Calculated properties

crystal	symmetry	theory	formation energy per atom [eV per atom]
ZnAl₂GeO₆	R3	DFT (LDA)	-2.79
Ti₄VC₂N₃	R3m	AM05	-1.33